Simulation summary

Hf3ZrMoWN6 [R3] by SevenNet-0 (machine-learned potential) => E_f -1.1 eV atom⁻¹
(010)-oriented Ba2Sn surface [Pnma, No. 62], 11.1 Å thin film by HSE => calculated E_gap 0.5 eV
SrMgSnZrO6 [I-4] by GGA-PBEsol => cell volume per atom 13 A^3/atom
Ru2Sb2TeS [P21], (100) surface, 11.9 Å film by GGA-PBE => mean nearest-neighbor separation 2.482 Å, z_max − z_min of the slab's atomic positions 10.24 Å, shortest interatomic distance d_min 2.258 Å
(11-20)-oriented ordered PbS0.5Te0.5 surface [R-3m, No. 166], 4.4 Å thin film by LDA (remark: doubtful: it includes the strain energy of another functional's geometry) => E_surf 0.4 J/m^2
(110)-oriented Ti2CuAl surface [Pmmm, No. 47], 4.7 Å thin film by GGA-PBE => mean nearest-neighbor separation 2.597 Å, z_max − z_min of the slab's atomic positions 3.306 Å, shortest interatomic distance d_min 2.537 Å
Co3NiGeSi3 [R3] by GGA-PBE => electronic density of states near the Fermi level (within about 0.4 eV) 0.354 states/eV per atom
(0001)-oriented Rb3Bi surface [P6_3/mmc, No. 194], 17.4 Å thin film by r²SCAN (remark: doubtful: it includes the strain energy of another functional's geometry) => E_surf 0.2 J/m^2